{"compound": "SrMo2Ge2C", "space_group": "P4/mmm", "method": "PBEsol+DMFT", "highest long-lived on-site d-electron moment in the paramagnetic (PM) phase [Bohr magnetons]": 0.222, "maximum equal-time d-shell moment [Bohr magnetons]": 1.741, "quasi-particle mass in units of the bare band mass": 1.179}
{"compound": "HfSn2Se6", "space_group": "R-3", "system": "under uniaxial strain of +3.6% in the [11-20] direction, other dimensions fixed", "method": "r2SCAN+D3(BJ)", "computed Eg [eV]": 0.24}